bare Rh(111), surface Rh atom (bonded to H and 9 Rh, and to 2 B of the adsorbate; 0.1 Å above the adsorbate-free surface's top heavy atom) beside reacted B2H6 (split into B2H5 (on Rh) and H (on Rh)), coverage 1.01 per nm² by r2SCAN+rVV10 (remark: other products may be lower) → r(Rh-H) 1.83 angstrom, shortest Rh-Rh bond distance 2.69 angstrom, d_max(Rh–Rh) 2.75 angstrom, interatomic distance of the Rh-B bond (substrate to adsorbate) 2.14 angstrom